## theta-alumina [C2/m, monoclinic], V_Al, charge -2, spin 1/2, on the Al site with 4 O at a mean 1.77 Å, about Cs symmetry, nucleus: Al with 4 O at 1.73 to 1.77 Å, 3.18 Å from the atom with the most spin
r2SCAN on HSE06 geometries results
remark: the isotropic part lacks core polarization
²⁷Al isotropic hyperfine coupling constant: -0.57 MHz
axial part b of the aluminum-27 hyperfine interaction (A∥ = A_iso + 2b): 0.58 MHz